Calculated properties

We ran DFT-PBEsol on Ni5Ge (Cmmm) (on the lattice of Ni5Si) and found that its lowest optical phonon at the zone centre (negative if imaginary) is 181.1 cm⁻¹. When RbHS (Cmcm) (at 3 GPa, starting from the Cmcm structure) is calculated with HSE06+BSE, the refractive index at 589 nm with excitons is 1.997.